When the B-Ca pair (BAl–CaAl) in AlN (charge +1, spin 1, about C1 symmetry, nucleus: Al with 4 N at 1.87 to 1.90 Å, 4.31 Å from the atom with the most spin) is calculated with DD-PBE0 on HSE06 geometries (remark: the isotropic part lacks core polarization), the isotropic ²⁷Al hyperfine coupling a is -14.4 MHz and the axial ²⁷Al hyperfine coupling b (A∥ = a + 2b) is 0.52 MHz.
We ran DD-PBE0 on HSE06 geometries on a Ta substitutional on Al (TaAl) in sapphire (Al<sub>2</sub>O<sub>3</sub>) (charge -3, spin 1/2, about C1 symmetry, nucleus: Al with 5 O at 1.82 to 2.10 Å, 2.52 Å from the atom with the most spin) (remark: this charge is never the stable one; the isotropic part lacks core polarization) and found that its isotropic ²⁷Al hyperfine coupling a is 68.6 MHz and its axial ²⁷Al hyperfine coupling b (A∥ = a + 2b) is 5.40 MHz.